Q: What does PBEsol give for the zinc gallium aluminum oxide ZnGaAlO4 in R3m?
A: The average electron effective mass is 0.27 m0.

Task: estimate the rev-vdW-DF2 result for a 2D sheet of GeSb2Se2Te2.
Answer: average electron effective mass 0.16 m0

Task: estimate the r2SCAN+rVV10 result for Sn5Ge3O8 in Cm (at 1.5 GPa).
Answer: average electron effective mass 0.36 m0

Q: What does PBEsol give for the cadmium zinc scandium oxide CdZnSc4O8 in F-43m (+1.5% shear strain between [110] and [001])?
A: The average electron effective mass is 0.38 m0.

Q: What does PBEsol give for the strontium aluminum hafnium oxide SrAl2HfO6 in Imm2?
A: The average electron effective mass is 1.11 m0.

Task: estimate the GFN1-xTB (tight binding) result for HfTi3O8 in Cm (+2% biaxial strain in the (100) plane).
Answer: average electron effective mass 2.91 m0

Q: What does PBEsol give for the aluminum gallium nitride Al7GaN8 in P3m1?
A: The average electron effective mass is 0.31 m0.

Q: What does PBEsol give for tetragonal PbTiO3 (+1.5% biaxial strain in the (001) plane) (remark: doubtful: the result may have an error that comes from the set-up or the analysis)?
A: The average electron effective mass is 0.78 m0.

Q: What does revPBE+D3 give for SnGeO4 in Pmn2_1 (+1% uniaxial strain along [100])?
A: The average electron effective mass is 0.16 m0.

Q: What does rev-vdW-DF2 give for In2GaAl3P2N4 in P1 (+3.6% biaxial strain in the (001) plane)?
A: The average electron effective mass is 0.12 m0.

Task: estimate the PBEsol result for Pb4Sn2P2O13 in Imm2.
Answer: average electron effective mass 0.23 m0

Task: estimate the PBEsol result for Zn5SSe4 in R3m (+1% biaxial strain in the (0001) plane, other dimensions held).
Answer: average electron effective mass 0.10 m0